Task: estimate the HSE06 result for Rb2SrPuO4 in P2/m.
Answer: calculated minimum vertical gap between the valence and conduction bands 3.45 eV

Task: estimate the HSE06 result for X1-Nd2SiO5 (remark: 4f levels left out).
Answer: calculated minimum vertical gap between the valence and conduction bands 6.44 eV